First-principles data

HfCaSiO5 (C2/c, monoclinic)
functional: SevenNet-0+D3(BJ) (machine-learned potential)
lowest optical phonon at the zone centre (negative if imaginary): -34.84 cm⁻¹

MoTa (Cmmm, orthorhombic)
functional: PBEsol+DMFT
largest lasting moment of a d shell in the paramagnet: 0.053 μB
largest instantaneous moment of a d shell: 1.742 μB
mass enhancement of the quasiparticles: 1.046